Simulation summary

## clean Cu(111) surface, surface Cu atom (bonded to 9 Cu, and to W of the adsorbate; level with the adsorbate-free surface's top heavy atom) beside reacted W(CO)6 (split into C5O5W (on Cu) and CO (on Cu)), 1.14 nm⁻² coverage
r2SCAN+rVV10 results
remark: other products may be lower
Cu-Cu bond length (min): 2.50 angstrom
largest bond length d(Cu–Cu): 2.55 angstrom
surface–adsorbate Cu–W bond length: 2.74 angstrom